Task: estimate the r2SCAN+rVV10 result for SrPdBi (#62).
Answer: cell volume per atom 26.0 A^3/atom

Q: What does r2SCAN meta-GGA give for AgGaSiSe4 (P1)?
A: The cell volume per atom is 26.1 A^3/atom.

Task: estimate the r2SCAN, from the optical spectrum result for AuCu3-type YSn3 (#221).
Answer: Drude plasma frequency 7.66 eV

Task: estimate the r2SCAN+rVV10 result for KH3TeO4 (#4).
Answer: density 3.22 g/cm^3, energy above the lowest-energy combination of other phases 37 meV per atom and atomisation energy per atom 3.69 eV/atom

Task: estimate the r2SCAN meta-GGA result for CuScSeS (#12).
Answer: magnetization M 0.00 μB/atom

Q: What does r2SCAN meta-GGA give for ThHf2 (#191)?
A: The density is 12.44 g/cm^3, the energy above the lowest-energy combination of other phases is 191 meV per atom, the atomisation energy per atom is 6.03 eV/atom and the density of states at the Fermi energy is 0.85 per eV per atom.

Task: estimate the r2SCAN meta-GGA result for Na2LiAs (P63/mmc).
Answer: theoretical Kane energy parameter of the lowest vertical band-to-band transition 3.73 eV and theoretical blueshift of the optical absorption onset from the electronic band gap 0.09 eV

Task: estimate the r2SCAN+rVV10, averaged at 300 K result for CuAu3S2 (#166).
Answer: ⟨mh*⟩ 1.66 m₀